Q: What does HSE06-D3(BJ)//r2SCAN+rVV10 give for the etch step (*N)3Si(NH2) + HCl(g) → (*N)3SiCl + NH3(g) (HCl replacing NH2) on β-Si₃N₄(10-10) with 4.5 × 10¹⁴ NH₂/cm² and 4.5 × 10¹⁴ NH/cm² (1.32 nm² surface cell) (remark: r2SCAN+rVV10 missed its lab check on barriers; a higher saddle may lie on the way; a lower path may exist; the saddle covers only a later part of the step; the saddle covers only part of the step)?
A: The reverse barrier (from the adsorbed products) is 0.62 eV.

Task: estimate the rev-vdW-DF2//r2SCAN+rVV10 result for the etch step (*Si)2(*SiCl)SiCl + ClF(g) → (*Si)2SiClF + *SiCl2 (ClF breaking the Si-Si dimer bond) on Si(100)-(2×1), with one Cl on each dimer atom (1.18 nm² cell) (remark: r2SCAN+rVV10 missed its lab check on barriers; a lower path may exist; for an etchant aimed at that atom, though a free one may go elsewhere; the molecule's second half may instead land elsewhere or escape).
Answer: reverse barrier 3.83 eV

Q: What does rev-vdW-DF2//r2SCAN+rVV10 give for the etch step (*O)2SiF2 + HCl(g) + NH3(g) → (*O)SiClF2 + *OH + NH3(g) (HCl breaking the Si-O back bond, with NH3 as the proton's relay) on α-quartz SiO2(0001) with 9.7 geminal silanols per nm² (1.44 nm² cell) (remark: r2SCAN+rVV10 missed its lab check on barriers; a higher saddle may lie on the way; the saddle covers only a later part of the step; the saddle covers only part of the step)?
A: The reverse barrier (from the adsorbed products) is 0.16 eV.

Task: estimate the HSE result for a near-interface Ge dangling bond with two Si and one Ge back-bonds at SiO₂ on strain-relaxed Si₀.₇₅Ge₀.₂₅(001) (0.9 Å into the Si0.75Ge0.25 from interface 1, total charge 0, reaction: Ge• + HCl → Ge-Cl + H) (remark: one path at one site in one model; the released atom ends up bonded, not free; an end point may not be fully relaxed; more than one step, with one saddle converged; the path dips below its end; the products have a lower arrangement; not checked against measurements).
Answer: reverse barrier 0.63 eV